First-principles data

[r2SCAN shifted to the HSE06 gap] HgCu2SiSe2S2 [Fmm2]: index of refraction for a-polarized light (589 nm) = 3.06, refractive index at 589 nm for light polarized along b = 3.29, RI at 589 nm (along c) = 3.03
[r2SCAN+rVV10 shifted to the HSE06 gap] CrAgTe2 [R3m]: n_⊥c (λ = 589 nm) = 3.78, RI at 589 nm (along c) = 4.26
[r2SCAN shifted to the HSE06 gap] YLaNa2F8 [I-4m2]: n_⊥c (λ = 589 nm) = 1.47, RI at 589 nm (along c) = 1.48
[r2SCAN+rVV10 shifted to the HSE06 gap] PbHgNpCl6 [P-31c]: n_⊥c (λ = 589 nm) = 1.88, RI at 589 nm (along c) = 1.81
[r2SCAN+U shifted to the HSE06 gap] CrMnRbF6 [P312]: n_⊥c (λ = 589 nm) = 1.45, RI at 589 nm (along c) = 1.43
[r2SCAN+rVV10 shifted to the HSE06 gap] FeK2Se2 [Ibam]: index of refraction for a-polarized light (589 nm) = 2.20, refractive index at 589 nm for light polarized along b = 2.21, RI at 589 nm (along c) = 1.26
[r2SCAN+rVV10 shifted to the HSE06 gap] α-oxalic acid (C2H2O4): index of refraction for a-polarized light (589 nm) = 1.64, refractive index at 589 nm for light polarized along b = 1.72, RI at 589 nm (along c) = 1.56
[r2SCAN+rVV10 shifted to the HSE06 gap] GdN3O9 [P21/c]: refractive index at 589 nm for light polarized along b = 1.68, refractive index for 589 nm light polarised at an angle of 36° to the a-axis = 1.69, principal index of refraction at λ = 589 nm with vibration direction 39° from c = 1.81